Simulation summary

We ran one-shot HSE06 on r²SCAN+rVV10 orbitals and geometries on a free-standing (001) film of 12 cation layers cut from polar orthorhombic (Pca21) HfO2 (polar axis c, 1×2 cell, with 1 × (O²⁻ added on the positive face and O²⁻ taken off on the negative face) per 52 Å² cell) (remark: this method missed its lab check; the k-mesh can miss a band edge) and found that its E_vac − E_VBM(bulk) at the positive polar surface is 8.54 eV and its ionization energy from the bulk VBM at the negative polar surface is 8.50 eV.
We ran r²SCAN+rVV10 on a free-standing (-111) film of 5 cation layers cut from monoclinic (P21/c) Hf0.5Zr0.5O2 (Hf and Zr in alternate planes, with 4 × (O added as a peroxide) on each face per 44 Å² cell) (remark: not checked against measurements; the k-mesh can miss a band edge) and found that its ionization energy (IE) on the side with the higher vacuum energy is 7.47 eV, its ionization potential (IP) at the face with the lower vacuum level is 7.43 eV, its electron affinity (EA) at the higher-vacuum-level face is 4.62 eV, its depth of the conduction band minimum below the lower of the two surface vacuum levels is 4.57 eV and its computed band gap (counting any surface states) is 2.85 eV.
When an unsupported (110) nanosheet comprising 8 cationic layers of orthorhombic Pca21-ZrO2 (polar axis c, at -3% biaxial strain, bare) is calculated with HSE06 on r²SCAN+rVV10 geometries (remark: this method missed its lab check; it may have no barrier to the lower form; only metastable; the k-mesh can miss a band edge), the IP (bulk VBM, higher-vacuum-level side) is 7.69 eV and the IP (bulk VBM, lower-vacuum-level side) is 6.78 eV.